Pt$_{3}$Cu [P4/mmm]
functional: TPSS
ΔH$_{f}$: -0.07 eV/atom